Formula & Space group & Method & Calculated absolute offset of the optical energy gap from 4.4 eV [eV] \\
\hline
rhombohedral Br1 Cs2 H1 & R-3m, #166 & derived from G0W0 with the Bethe-Salpeter equation (from r2SCAN) & 0.16 \\
tetragonal K2 Mg1 Se4 Si1 & I-42m, #121 & derived from G0W0 with the Bethe-Salpeter equation (from r2SCAN) & 0.31 \\
rhombohedral Ca2 Cl1 P1 & R-3m, #166 & derived from G0W0 with the Bethe-Salpeter equation (from r2SCAN) & 1.85 \\
β-zirconium chloronitride & - & derived from G0W0 with the Bethe-Salpeter equation (from r2SCAN) & 1.87 \\